Calculated properties

monoclinic Ga4NAs3 [Cm, no. 8] by DFT (r2SCAN) => density of states within about 0.2 eV of the Fermi level 0.029 states/eV per atom